Calculated properties

Compound	Space group	Case	Theory	Remark	Result	experiment
VTa2MoO8	Cm	-	DFT (PBE)	-	volume 13.2 Å³/atom	-
Ge2Sb4SeTe7	Cm	-	SevenNet-0 (machine-learned potential)	doubtful: it includes the strain energy of another functional's geometry	formation energy -0.15 eV/atom	-
ordered Ge0.8Si0.2	C2/m	(1 0 0) surface, 17.2 Å film, hydrogen-capped	DFT (PBEsol)	-	surface energy relative to the bulk and H2 molecules 0.439 J/m²	-
yellow TlI	-	two-dimensional crystal, 1 layer	HSE06@PBE	-	ionization energy 5.69 eV	TlI (Cmcm): ionisation energy 5.6 eV (p-type)
ordered InP0.5Sb0.5	R3m	-	PET-OMAD-S (machine-learned potential)	-	formation energy -0.09 eV/atom	-
AlGa2In3N6	Cm	Cd dopant on an In site (site 1 of 3), 1 in 9	r2SCAN+rVV10	-	net spin moment of the cell 1 μB; largest spin moment on one atom 0.185 μB	-
wurtzite InN	P63mc	(11-20) surface, 5.3 Å film	DFT-LDA	doubtful: it includes the strain energy of another functional's geometry	surface energy 1.66 J/m2	-
In2Ba3O5F2	I4/mmm	Ti dopant on an In site, 1 in 4	r2SCAN meta-GGA	doubtful: it includes the strain energy of another functional's geometry	substitution energy -3.22 eV	-